1. *CHCHCO → *CHCHC + *O over Rh(211): harmonic transition-state theory on r2SCAN+rVV10//rev-vdW-DF2 (remark: the same calculation in rev-vdW-DF2 missed its lab check on barriers; the slab's lower magnetic state isn't used) log10 k_fwd (s⁻¹) at 200 °C 3.7, log10 k_fwd (s⁻¹) at 300 °C 5.3, log10 k_fwd (s⁻¹) at 400 °C 6.4, 300 °C reverse rate constant per site at unit coverages, log10(k/s⁻¹) 0.7
2. reaction MoCp(CO)(NO)* → MoCp(CO)* + NO* on Mo(321): harmonic transition-state theory on optB88-vdW//rev-vdW-DF2 (remark: the same calculation in rev-vdW-DF2 missed its lab check on barriers; the barrier may be far too high, as the path may not begin at the reactant's lowest pose) log10 k_fwd (s⁻¹) at 200 °C 6.4, log10 k_fwd (s⁻¹) at 300 °C 7.5, log10 k_fwd (s⁻¹) at 400 °C 8.4, 300 °C reverse rate constant per site at unit coverages, log10(k/s⁻¹) 4.6
3. CH2C(O)CHC(CH2)O(ads) → CH2C(CH)O(ads) + CH2CO(ads) on Ru(10-15): harmonic transition-state theory on RPBE//rev-vdW-DF2 log10 k_fwd (s⁻¹) at 200 °C 2.0, log10 k_fwd (s⁻¹) at 300 °C 4.0, log10 k_fwd (s⁻¹) at 400 °C 5.4, 300 °C reverse rate constant per site at unit coverages, log10(k/s⁻¹) 5.3
4. elementary step Ir(C2H4)(acac)* → Ir(C2H4)* + acac* over the Ir(211) slab, acac: acetylacetonate: harmonic transition-state theory on r2SCAN+rVV10//rev-vdW-DF2 (remark: the same calculation in rev-vdW-DF2 missed its lab check on barriers) log10 k_fwd (s⁻¹) at 200 °C 7.3, log10 k_fwd (s⁻¹) at 300 °C 8.2, log10 k_fwd (s⁻¹) at 400 °C 8.8, 300 °C reverse rate constant per site at unit coverages, log10(k/s⁻¹) 3.1